When solid Al2(CH2SiMe3)4(OiPr)2 (CH2SiMe3 has SMILES C[Si](C)(C)[CH2-]) (molecular crystal, space group P-1, 2 formula units per primitive cell, hypothetical packing copied from the In analogue) is calculated with rev-vdW-DF2, the mean bond length ⟨d(Al–O)⟩ is 1.871 Å, the mean bond length ⟨d(Al–C)⟩ is 1.979 Å, the closest intermolecular H···H contact is 2.17 Å, the shortest intermolecular d(C···H) is 2.75 Å and the closest intermolecular C···C contact is 3.38 Å.